First-principles data

Q: What does ωB97X-D3(BJ) give for the gas-phase protolysis WHCp2F + HF → WCp2F2 + H2?
A: The S(TS) − S(reactants) at 298 K and 1 bar, singlet path, reactants at infinite separation is -152.1 J/(mol K) and the zero-point contribution to the transition-state enthalpy relative to the separated reactants, singlet path is 5.0 kJ mol⁻¹.

Q: What does ωB97X-D3(BJ) give for the gas-phase ligand exchange TiCpCl3 + Al(CH3)3 → Ti(CH3)Cl3 + Al(CH3)2Cp?
A: The S(TS) − ΣS(isolated starting reactants) at 298 K and 1 bar for step 1 of 2 on the singlet path is -223.0 J/(mol K) and the zero-point energy contribution to the transition-state enthalpy relative to the separated reactants (singlet pathway, step 1 of 2) is 7.0 kJ mol⁻¹.

Task: estimate the ωB97X-D3(BJ) result for the gas-phase ligand exchange Rh(hfac)(CO)2 + Si2H6 → RhH(CO)2 + CF3C(O)CHC(CF3)OSiH2SiH3 (hfac: hexafluoroacetylacetonate).
Answer: S(TS) − ΣS(isolated starting reactants) at 298 K and 1 bar for step 1 of 2 on the singlet path -156.6 J/(mol K) and zero-point energy contribution to the transition-state enthalpy relative to the separated reactants (singlet pathway, step 1 of 2) 1.5 kJ mol⁻¹

Task: estimate the ωB97X-D3(BJ) result for the gas-phase ligand exchange Mo((CH3)3CN)2(N(CH3)2)2 + BH3 → MoH((CH3)3CN)2(N(CH3)2) + BH2N(CH3)2.
Answer: S(TS) − ΣS(isolated starting reactants) at 298 K and 1 bar for step 2 of 2 on the singlet path -180.2 J/(mol K) and zero-point energy contribution to the transition-state enthalpy relative to the separated reactants (singlet pathway, step 2 of 2) 16.3 kJ mol⁻¹

Q: What does ωB97X-D3(BJ) give for the gas-phase ligand exchange IrCl(CO)3 + Si2H6 → IrH(CO)3 + SiH3SiH2Cl?
A: The S(TS) − ΣS(isolated starting reactants) at 298 K and 1 bar for step 2 of 2 on the singlet path is -169.9 J/(mol K) and the zero-point energy contribution to the transition-state enthalpy relative to the separated reactants (singlet pathway, step 2 of 2) is 5.4 kJ mol⁻¹.

Q: What does ωB97X-D3(BJ) give for the gas-phase protolysis Ru(CH2CHCH2)2(cod) + HI → Ru(CH2CHCH2)(cod)I + CH3CHCH2 (cod: 1,5-cyclooctadiene)?
A: The S(TS) − ΣS(isolated starting reactants) at 298 K and 1 bar for step 2 of 2 on the singlet path is -131.0 J/(mol K) and the zero-point energy contribution to the transition-state enthalpy relative to the separated reactants (singlet pathway, step 2 of 2) is 14.1 kJ mol⁻¹.

Task: estimate the ωB97X-D3(BJ) result for the gas-phase ligand exchange Rh(C2H4)2(acac) + AlCl3 → Rh(C2H4)2Cl + Al(acac)Cl2 (acac: acetylacetonate).
Answer: S(TS) − ΣS(isolated starting reactants) at 298 K and 1 bar for step 2 of 2 on the singlet path -189.5 J/(mol K) and zero-point energy contribution to the transition-state enthalpy relative to the separated reactants (singlet pathway, step 2 of 2) 5.4 kJ mol⁻¹